Computed values

BaAuZnIn (#160), (112̄0) face, 9.1 Å slab; HSE (remark: doubtful: this k-mesh is coarse for a metal); vacuum work function 3.13 eV
cobaltite (CoAsS), (010) face, 16.5 Å slab; HSEsol (remark: doubtful: it includes the strain energy of another functional's geometry); γ_surf 1.63 J/m2
Ti₂TaSi₂ (#127), (100) face, 10.0 Å slab; AM05; DOS near E_F (about ±0.2 eV) 0.858 states/eV per atom
La₂TiIr₄P₃ (#115), neutral Ar in an interstitial position (Arᵢ), relative to the pure elements, supercell of 30 atoms; r²SCAN; formation energy 9.05 eV
Ti₄Ga₅Sn (#83), Hg substitutional on Ga (HgGa) (next to 5 Ga, 1 Sn and 6 Ti), 1 of 15 replaced; GGA-PBEsol; DOS near E_F (about ±0.4 eV) 0.561 states/eV per atom
ZrCu3 (P63/mmc), (0001) surface, 4.2 Å film; r²SCAN+SOC (remark: doubtful); DOS near E_F (about ±0.2 eV) 0.918 states/eV per atom
K₅LiSb₂ (#166), (101̄0) face, 8.6 Å slab; GGA-PBEsol; γ_surf 0.35 J/m2
CoPd₃ (#139); mBEEF; DOS near E_F (about ±0.2 eV) 0.964 states/eV per atom; average Fermi velocity 3.440 10⁵ m/s; spin polarization around the Fermi energy -63.54 %; highest spin moment of any atom 2.230 μ_B [lab value: CoPd3 (phase not stated): ordered moment = 1.92 μB (for Co, neutron diffraction)]
GeCu₂O₄ (#15), Ti substitutional on Ge (TiGe), 1 of 4 replaced; GGA-PBEsol; substitution energy -4.04 eV
Rh3BSn (P4/mbm), (101) surface, 10.2 Å film; r²SCAN+SOC (remark: doubtful: it includes the strain energy of another functional's geometry); γ_surf 2.06 J/m2
Ca2RuH6 (Fm-3m), (111) surface, 8.2 Å film; HSE; γ_surf 0.55 J/m2
NaSrAs (F-43m), (110) surface, 10.1 Å film; MACE-MPA-0 (machine-learned potential); γ_surf 0.51 J/m2